We ran HSE06-D3(BJ)//r2SCAN+rVV10 on the reaction S (adatom) + Ge (top layer) → S (top layer) + Ge (adatom) (incorporation of an adatom) on clean Si(001)-2×1, with its top layer of Ge (computational cell spanning 2.36 nm^2) (remark: its k-points omit Γ, so the gap may be too wide) and found that its calculated gap of the thin slab with its surface states (with S as an adatom) is 1.08 eV, its highest occupied level of the slab (with S as an adatom, relative to vacuum) is -5.39 eV, its lowest unoccupied level of the slab (with S as an adatom, relative to vacuum) is -4.31 eV, its calculated gap of the thin slab with its surface states (with S in the top layer, and the Ge atom that it displaced as an adatom nearby) is 1.06 eV, its highest occupied level of the slab (with S in the top layer, and the Ge atom that it displaced as an adatom nearby, relative to vacuum) is -5.26 eV and its lowest unoccupied level of the slab (with S in the top layer, and the Ge atom that it displaced as an adatom nearby, relative to vacuum) is -4.20 eV.
When an adsorbed antimony atom on a freestanding β-Sb monolayer is calculated with rev-vdW-DF2 (remark: such values missed their lab check), the (+1/0) donor level above the valence band is -0.27 eV, the (+1/0) donor level below the conduction band is 1.49 eV, the (+1/0) transition level referenced to vacuum is -5.23 eV, the (0/-1) acceptor level above the valence band is 0.93 eV, the (0/-1) acceptor level below the conduction band is 0.29 eV and the (0/-1) transition level referenced to vacuum is -4.02 eV.
We ran HSE06 on r2SCAN geometries on an O atom (bonded to 3 In; to 4 In without the defect; 2.21 Å from the defect) at an O vacancy (charge +2; the missing O was bonded to 2 In and 1 Ga; nearest metals In at 2.3 Å, Ga at 2.4 Å, In at 2.4 Å, In at 2.7 Å and Ga at 3.5 Å) in amorphous In-Ga-Zn oxide (In:Ga:Zn = 2:1:1) (remark: such values missed their lab check; a learned potential made the glass; includes a lasting rearrangement of the glass) and found that its C_Q (e²qQ/h) of ¹⁷O is 6.45 MHz.
We ran ωB97M-V//ωB97X-D3(BJ) on the gas-phase ligand-exchange reaction NbI<sub>5</sub> + AlH(CH<sub>3</sub>)<sub>2</sub> → NbHI<sub>4</sub> + Al(CH<sub>3</sub>)<sub>2</sub>I and found that its ratio of the Eckart tunneling-corrected to the uncorrected rate constant for the highest TS at 100 °C is 1, its ratio of the Eckart tunneling-corrected to the uncorrected rate constant for the highest TS at 200 °C is 1, its ratio of the Eckart tunneling-corrected to the uncorrected rate constant for the highest TS at 300 °C is 1 and its ratio of the Eckart tunneling-corrected to the uncorrected rate constant for the highest TS at 400 °C is 1.
When a free-standing (100) slab of polar orthorhombic (Pca21) HfO<sub>2</sub> with 6 cation layers (polar c axis, +1.5% in-plane biaxial strain, unpassivated) is calculated with one-shot HSE06 on r2SCAN+rVV10 orbitals and geometries (remark: not checked against measurements; it may have no barrier to the lower form; only metastable; the k-mesh can miss a band edge), the χ (bulk CBM, two-surface average) is 2.59 eV.
When an F atom (bonded to Ta; F-Ta 1.84 Å) of intact adsorbed TaF5 on amorphous SiO<sub>2</sub> bearing 4.1 OH groups per square nanometer (adsorbed at a surface density of 0.69 × 10¹⁴ per cm²) is calculated with PBEsol ΔSCF on r2SCAN+rVV10 geometries (remark: not checked against measurements; one small patch, and a learned potential made the glass; the surface is metastable, as it has a lower form), the ΔE<sub>b</sub>(F 1s) relative to the Ta-bound F site in an isolated TaF<sub>5</sub> molecule (1.84 Å from its non-H neighbor) is -1.42 eV.
We ran PBEsol + non-self-consistent spin-orbit coupling on rescaled r2SCAN geometries on a freestanding NW (wire axis ∥ [110], D = 0.43 nm) of W [Im-3m, No. 229] (4 atoms per unit cell, T = 300 K, transport along the wire axis) (remark: not checked against measurements) and found that its Sharvin conductance is 3.00 G₀, its ballistic Landauer conductance per cross-sectional area G/A is 1.65 ×10¹⁵ S/m², its specific ballistic conductance (G/A) divided by its bulk value is 2.01 and its conductivity ratio σ/σ<sub>bulk</sub> assuming equal, constant relaxation times is 1.19.
We ran HSE06-D3(BJ)//r2SCAN+rVV10 with a CCSD(T) cluster correction on the reaction SiH2Cl2(g) → SiH2Cl* + Cl* (dissociative adsorption) at the two atoms of one dimer (bare Si and bare Si) on otherwise H-covered Si(001)-2×1 (2.36 nm² cell) (remark: r2SCAN+rVV10 missed its lab check on barriers) and found that its forward reaction barrier from the adsorbed state is 0.12 eV, its E<sub>TS</sub> relative to separated reactants is -0.27 eV, its reverse activation barrier E<sub>a</sub>(rev) is 2.16 eV and its effective energy barrier (largest climb from any state to any later state on the path) is 0.12 eV.
When the gas-phase unimolecular decomposition of the TaHF<sub>3</sub> cation to TaF<sub>3</sub> + H⁺ is calculated with ωB97M-V//ωB97X-D3(BJ) (remark: not checked against measurements), the E<sub>diss</sub> at 0 K is 8.33 eV.
When the reaction BH3(g) → BH2* + H* (dissociative adsorption) at the two atoms of one dimer (bare Ge and bare Ge) on bare Si(001)-2×1 capped with three atomic layers of Ge (2.36 nm² simulation cell) is calculated with transition-state theory on RPBE//r2SCAN+rVV10 (remark: r2SCAN+rVV10 missed its lab check on barriers), the log10 of the rate coefficient in s⁻¹ for crossing the barrier out of the adsorbed state at 400 °C is 11.7, the log10 of the rate coefficient in s⁻¹ for crossing the barrier out of the adsorbed state at 600 °C is 12.1, the log10 of the rate coefficient in s⁻¹ for crossing the barrier out of the adsorbed state at 800 °C is 12.3 and the log10 of the rate coefficient in s⁻¹ for crossing the barrier out of the adsorbed state at 1000 °C is 12.4.
We ran vdW-DF2 on SiHCl<sub>3</sub> adsorbate on a clean CoSi<sub>2</sub>(111) substrate ending in a Si/Co/Si trilayer (non-dissociative adsorption, θ = 0.91 nm⁻²) (remark: not checked against measurements; at best metastable, as a reacted form is lower in r2SCAN+rVV10) and found that its ΔE<sub>ads</sub> (negative means binding) is -0.37 eV.
We ran r2SCAN+rVV10 on (dimethylamino)dimethyl(3,3,3-trifluoropropyl)silane adsorbed on clean (111) facet of Cu (0.88 nm² periodic slab model) (remark: crowded by its periodic images) and found that its molecular adsorption energy (negative if bound) is -1.13 eV.
We ran HSE06 on a regular Si-Si bond with added H near the interface of nitrided SiO2 on Si(001) (1.2 Å into the Si from interface 1) (remark: one site in one model; a metastable level; the defect moves or rebonds away from this site; this method missed its lab check) and found that its thermodynamic charge-state transition energy (+1/0) from the top of the silicon valence band is 0.86 eV and its thermodynamic charge-state transition energy (0/-1) from the top of the silicon valence band is 0.80 eV.
We ran r2SCAN on r2SCAN+rVV10 geometries on a surface Mo atom (bonded to 2 O and 10 Mo, and to S of the adsorbate; 1.1 Å below the adsorbate-free surface's top heavy atom) beside reacted MeSH (split into CH3S (on Mo) and H (on Mo)) on Mo(110) with half a monolayer of O adsorbed at three-fold hollows in a (2×1) pattern (adsorbed at a surface density of 0.89 × 10¹⁴ per cm²) (remark: other products may be lower) and found that its Q<sub>Bader</sub> of Mo (ground state) is 0.75 e and its q<sub>Bader</sub>(Mo) with the core hole (hole charge included) is 0.28 e.
We ran r2SCAN on W<sub>Al</sub> in CuAl [C2/m, No. 12] (Al sublattice 4i, first neighbor Cu, first-neighbor distance 2.50 Å, cell choice β = 125°) (remark: not checked against measurements) and found that its relative formation energy of W (most stable site = 0) under extreme Cu-rich conditions, at which a native defect forms at no energy cost is 1.23 eV, its relative formation energy of W (most stable site = 0) under extreme Al-rich conditions, at which a native defect forms at no energy cost is 2.14 eV and its relative formation energy of W (most stable site = 0) at chemical potentials midway between the two limits is 1.69 eV.
We ran ωB97X-D3(BJ) on gaseous HfCl3(NCO) (name: trichloro(isocyanato)hafnium) and found that its zero point energy (ZPE) is 0.460 eV, its lowest vibrational frequency in the harmonic approximation is 28 cm^-1 and its highest harmonic frequency ω<sub>max</sub> is 2346 cm^-1.
When gaseous Ta(NtBu)(NEt2)3⁻ (doublet, anion of: (tert-butylimido)tris(diethylamido)tantalum (TBTDET)) is calculated with ωB97X-D3(BJ) (remark: the ion is at best metastable), the Hirshfeld charge on Ta is 0.56 e, the total Hirshfeld charge of the NC(CH₃)₃ imido fragment is -0.53 e, the least positive Hirshfeld charge on one diethylamido ligand is -0.38 e, the most positive Hirshfeld charge on one diethylamido ligand is -0.30 e, the net Hirshfeld spin population at the Ta site is 0.76 and the Hirshfeld spin population summed over the atoms of the tert-butylimido (NtBu) ligand is 0.02.
We ran optB88-vdW//rev-vdW-DF2 on the reaction Al(CH3CH(CH2)CH3)3Cl* + RhCl2* → Al(CH3CH(CH2)CH3)2Cl* + Rh(CH3CH(CH2)CH3)Cl2* on Al/Rh-terminated RhAl(110) (remark: the same calculation in rev-vdW-DF2 missed its lab check; a much lower path may exist; further bonds break past the saddle) and found that its ΔE‡ from the separately adsorbed reactants is 1.12 eV.
When an O atom (bonded to 3 In and 1 Zn; 3.14 Å from the defect) at an O vacancy holding two H (charge +2; as one H on metal and a hydroxyl; the missing O was bonded to 3 In; nearest metals In at 2.0 Å, In at 2.2 Å, In at 2.2 Å, Ga at 3.0 Å and Zn at 3.1 Å) in amorphous oxide with a metal composition of In:Ga:Zn = 4:2:3 is calculated with r2SCAN (remark: not checked against measurements; a learned potential made the glass; without the cell's charged background, about 0.2 eV higher per unit of positive charge; with the core hole its sign may differ), the O 1s binding energy shift without final-state effects, relative to the O average in the defect-free film is 0.07 eV and the O 1s binding energy shift in the initial-state approximation, relative to the same atom without the defect is 0.23 eV.
When SiH2I adsorbed on Si-terminated tetragonal MoSi2(112) precovered with 19.4 Mo per nm² (1.24 nm² cell) is calculated with r2SCAN+rVV10//rev-vdW-DF2 (remark: the same calculation in rev-vdW-DF2 missed its lab check on clean surfaces; the surface itself rearranges; an adsorbed state may be short-lived), the formation energy w.r.t. SiH<sub>4</sub>(g) + HI(g) + H<sub>2</sub>(g) is -3.97 eV and the change in E<sub>ads</sub> with respect to the pristine surface (positive = less strongly bound) is -2.15 eV.
When the Na–Pd pair (neutral atoms, isolated) (lowest state found, E(AB) − E(A) − E(B)) is calculated with scalar-relativistic Hartree-Fock (remark: not checked against measurements), the interatomic potential at 0.5 Å is 990.2 eV, the interatomic potential at 0.6 Å is 555.1 eV, the interatomic potential at 0.7 Å is 332.8 eV, the interatomic potential at 0.8 Å is 208.2 eV, the interatomic potential at 0.9 Å is 133.1 eV and the interatomic potential at 1 Å is 85.89 eV.
We ran r2SCAN+rVV10 on Sb<sub>Cd</sub> in wurtzite CdSe and found that its Q<sub>Bader</sub>(Sb), q = +2 is 1.10 e and its Q<sub>Bader</sub>(Sb), q = +1 is 1.03 e.
We ran r2SCAN+rVV10 on a single Mo atom adsorbed on clean NiAl(110) (remark: this method missed its lab check on metal adatoms; functionals disagree on its spin) and found that its ΔE<sub>ads</sub> from the free atom (negative = exothermic) is -2.831 eV.
We ran HISS + one-dimensional multiphonon theory with HSE06 coupling on C<sub>i</sub> in β-Si<sub>3</sub>N<sub>4</sub> (total magnetic moment 1 μB for q = -3 and 0 μB for q = -4, metastable configuration at q = -3) (remark: one charge is never the lowest (negative U); the same atoms are lower as another defect; an unsure charge correction; the repulsion is overstated; such values missed their lab check badly, and real capture can be far faster) and found that its direct multiphonon electron capture cross-section at room temperature, charge state -3 is 4.2e-23 cm².